According to r²SCAN+rVV10, a bilayer of GaSe-type GaInS2 (S-In-Ga-S from the bottom) on ZrS2 in AbC BaaB stacking (sites lettered from the bottom, anions in capitals, strained to a common lattice) (remark: not checked against measurements) has a valence band maximum with respect to the top-side vacuum level, at 0.24 of the Γ→K distance of -6.285 eV, a fraction of the VBM probability density in layer 1 from the bottom of 25 %, a fraction of the VBM probability density in layer 2 from the bottom of 75 %, a M-valley conduction band edge Ec relative to the vacuum level on the upper side of -4.878 eV, a layer-resolved CBM weight (layer 1, numbered bottom to top) of 99 % and a layer-resolved CBM weight (layer 2, numbered bottom to top) of 1 %. At the LDA level, an antiparallel bilayer of Sb2Te3 in AbCaB CbAcB stacking (sites lettered from the bottom, anions in capitals) (remark: not checked against measurements) shows a valence band edge Ev relative to the vacuum above the top surface of -4.806 eV and a conduction band minimum relative to the top vacuum level of -4.430 eV. According to HSE06 on r²SCAN+rVV10 geometries, a parallel bilayer of CdI2-type ZnCl2 on HfS2 in AbC AbC stacking (sites lettered from the bottom, anions in capitals, strained to a common lattice) (remark: not checked against measurements) has a valence-band maximum (VBM) at Γ vs. vacuum above the slab of -6.874 eV, a fraction of the VBM probability density in layer 1 from the bottom of 100 %, a fraction of the VBM probability density in layer 2 from the bottom of 0.00 %, a M-valley conduction band edge Ec relative to the vacuum level on the upper side of -4.933 eV, a layer-resolved CBM weight (layer 1, numbered bottom to top) of 100 % and a layer-resolved CBM weight (layer 2, numbered bottom to top) of 0.00 %. According to rev-vdW-DF2 with spin-orbit coupling, an antiparallel bilayer of MgCl2 on GaS in AbbA BaC stacking (sites lettered from the bottom, anions in capitals, strained to a common lattice) (remark: not checked against measurements) has a valence band maximum with respect to the top-side vacuum level, at 0.25 of the Γ→K distance of -6.305 eV, a fraction of the VBM probability density in layer 1 from the bottom of 97 %, a fraction of the VBM probability density in layer 2 from the bottom of 3 %, a vacuum-aligned CBM at the Gamma point (top-side vacuum reference) of -3.912 eV, a layer-resolved CBM weight (layer 1, numbered bottom to top) of 98 % and a layer-resolved CBM weight (layer 2, numbered bottom to top) of 2 %. At the r²SCAN+rVV10 level, a parallel bilayer of H-WTe2 on HfS2 in AbC BcB stacking (sites lettered from the bottom, anions in capitals, strained to a common lattice) (remark: not checked against measurements; rough, as the gap is nearly or fully closed) shows a K-point valence band edge referenced to the upper vacuum level of -4.936 eV, a fraction of the VBM probability density in layer 1 from the bottom of 0.00 %, a fraction of the VBM probability density in layer 2 from the bottom of 100 %, a M-valley conduction band edge Ec relative to the vacuum level on the upper side of -4.923 eV, a layer-resolved CBM weight (layer 1, numbered bottom to top) of 99 % and a layer-resolved CBM weight (layer 2, numbered bottom to top) of 1 %. According to rev-vdW-DF2 with spin-orbit coupling, a parallel bilayer of CdI2-type ZnCl2 on GaS in AbbA CaB stacking (sites lettered from the bottom, anions in capitals, strained to a common lattice) (remark: not checked against measurements) has a valence band maximum with respect to the top-side vacuum level, at 0.27 of the Γ→K distance of -6.350 eV, a fraction of the VBM probability density in layer 1 from the bottom of 96 %, a fraction of the VBM probability density in layer 2 from the bottom of 4 %, a vacuum-aligned CBM at the Gamma point (top-side vacuum reference) of -3.876 eV, a layer-resolved CBM weight (layer 1, numbered bottom to top) of 76 % and a layer-resolved CBM weight (layer 2, numbered bottom to top) of 24 %. According to rev-vdW-DF2, a H-MoTe2 monolayer on a polar monolayer of CuGaP2Se6 (√3×√3 on 1×1 cells, rotated by 30°, the polar layer strained to fit, the polar layer's dipole away from H-MoTe2, which lies on its side without the Cu) (remark: not checked against measurements; the polarity is only the starting one, as the polar layer doesn't keep both) has a valence band edge Ev relative to the vacuum above the top surface of -5.045 eV and a conduction band minimum relative to the top vacuum level of -4.406 eV. According to r²SCAN+rVV10, an antiparallel bilayer of CdCl2 on SnSe2 in AbC AcB stacking (sites lettered from the bottom, anions in capitals, strained to a common lattice) (remark: not checked against measurements) has a valence band maximum at 0.25 of the way from Γ to M relative to the upper vacuum level of -6.276 eV, a fraction of the VBM probability density in layer 1 from the bottom of 100 %, a fraction of the VBM probability density in layer 2 from the bottom of 0.00 %, a M-valley conduction band edge Ec relative to the vacuum level on the upper side of -5.161 eV, a layer-resolved CBM weight (layer 1, numbered bottom to top) of 99 % and a layer-resolved CBM weight (layer 2, numbered bottom to top) of 1 %. According to r²SCAN+rVV10, HfSSe(S-Hf-Se)/HfSe2 in AbC AbC stacking, HfSSe on top and its atoms listed from the bottom (sites lettered from the bottom, anions in capitals, strained to a common lattice) (remark: not checked against measurements) has a valence-band maximum (VBM) at Γ vs. vacuum above the slab of -5.862 eV, a fraction of the VBM probability density in layer 1 from the bottom of 99 %, a fraction of the VBM probability density in layer 2 from the bottom of 1 %, a M-valley conduction band edge Ec relative to the vacuum level on the upper side of -5.065 eV, a layer-resolved CBM weight (layer 1, numbered bottom to top) of 71 % and a layer-resolved CBM weight (layer 2, numbered bottom to top) of 29 %. According to optB86b-vdW, monolayer AlSe (GaSe type) on monolayer SnS2, parallel-stacked, AbC BccB (sites lettered from the bottom, anions in capitals, strained to a common lattice) (remark: not checked against measurements) has a valence band edge Ev relative to the vacuum above the top surface of -5.987 eV and a conduction band minimum relative to the top vacuum level of -5.342 eV. At the LDA level, a bilayer of SnSSe (S-Sn-Se from the bottom) on PtSe2 in AbC AcB stacking (sites lettered from the bottom, anions in capitals, strained to a common lattice) (remark: not checked against measurements; rough, as the gap is nearly or fully closed) shows a valence band edge Ev relative to the vacuum above the top surface of -5.347 eV and a conduction band minimum relative to the top vacuum level of -5.350 eV. According to HSE06 on r²SCAN+rVV10 geometries, a H-WTe2 monolayer on a polar monolayer of CuInP2S6 (√3×√3 on 1×1 cells, rotated by 30°, the polar layer strained to fit, the polar layer's dipole towards H-WTe2, which lies on its side with the Cu) (remark: not checked against measurements) has an E_VBM referred to the vacuum level above, at Γ after zone folding into the supercell BZ of -5.017 eV, a fraction of the VBM probability density in layer 1 from the bottom of 0.00 %, a fraction of the VBM probability density in layer 2 from the bottom of 100 %, an energy of the conduction band bottom at the supercell zone center relative to the top-side vacuum of -3.602 eV, a layer-resolved CBM weight (layer 1, numbered bottom to top) of 95 % and a layer-resolved CBM weight (layer 2, numbered bottom to top) of 5 %.